NbW intermetallic (Cmmm), -1.5% axial strain in the [010] direction / PET-OMat-S (machine-learned potential) / V/N 17.0 A^3/atom
ordered Ge$_{0.5}$Si$_{0.5}$C (P$\bar{6}$m2) / optB88-vdW / V/N 15.6 A^3/atom
ordered Pd$_2$Si$_{0.25}$Ge$_{0.75}$ (P$\bar{6}$m2) / SevenNet-l3i5 (machine-learned potential) / second-order elastic constant C$_{11}$ 188.0 GPa / second-order elastic constant C$_{12}$ 206.2 GPa / second-order elastic constant C$_{13}$ 120.4 GPa / second-order elastic constant C$_{33}$ 168.8 GPa / second-order elastic constant C$_{44}$ 27.00 GPa
Ga$_2$Al$_2$SbAs$_3$ (Cm) / PBE / distance from gallium to the closest atom in its first coordination shell 2.469 angstrom / maximum first-shell Ga–neighbour separation r$_{max}$ 2.642 angstrom